First-principles data

PBE run on LaLuY2O6 (lanthanum lutetium yttrium oxide) (P3m1, trigonal) finished: unit-cell edge length a = 3.718 angstrom, length of lattice vector c = 11.86 angstrom, ρ = 6.877 g/cc, mean nearest-neighbour (NN) spacing = 2.305 angstrom
LDA run on Li-Zn compound Li3Zn (Fm-3m, cubic) finished: C44 = 24.44 GPa, Voigt-Reuss-Hill Poisson ratio ν_VRH = 0.338
PBE run on Au-Cu compound Au5Cu (R32, rhombohedral) finished: ρ = 16.94 g/cc, mean nearest-neighbour (NN) spacing = 2.866 angstrom, unit-cell edge length a = 4.977 angstrom, length of lattice vector c = 14.37 angstrom, ⟨dNN⟩ (Cu site, 12-fold coordination) = 2.891 angstrom
PBEsol run on Ta3Nb3C2B4 (P-3m1, trigonal) finished: mean atomic volume = 11.6 A^3/atom